Simulation summary

r²SCAN predicts that the complex formed by a beryllium dopant on a gallium site and a hafnium dopant on a gallium site (Be_Ga–Hf_Ga) in monoclinic Ga2O3 (net charge 0, Ga site (CN = 6) + Ga site (CN = 4), symmetry C1) has an interatomic distance d_Be–O from the defect Be, averaged over 2 adjacent O atoms of 1.650 Å and a net μ_spin of 0 μ_B.